DFT results

According to PBEsol on r2SCAN geometries, a recoiling P atom in GaP (F-43m) (bonded to 4 Ga, 144-atom cell at 0 K, kicked along [0.75 0.4 1], 54° from pointing at a bonded neighbour, on a line that passes 1.3 Å from the P atom 3.6 Å ahead, one trajectory after a recoil of 14.3 eV) (remark: not checked against measurements) has a stored defect energy after relaxation of 3.21 eV.
At the RPBE on r2SCAN geometries level, the tellurium recoil atom in Sb2Te3 (tetradymite structure, recoiling atom with 3 Sb bonds, 140-atom supercell, 0 K, at the r2SCAN+rVV10 lattice, PKA moving along [0.93 -1 0.07 -0.01], 36° from the nearest bond, trajectory line 1.8 Å from the Sb atom 2.4 Å ahead, single trajectory, PKA energy 8.29 eV) (remark: not checked against measurements) shows a stored defect energy after relaxation of 3.24 eV.